DFT results

compound; symmetry; case; theory; true stress in compression at 12% strain [GPa]; true stress in compression at 14% strain [GPa]; true stress in compression at 16% strain [GPa]
CoAl; Pm-3m; in compression along [111], other stresses relaxed; RPBE; 67.8; 86.7; 108.3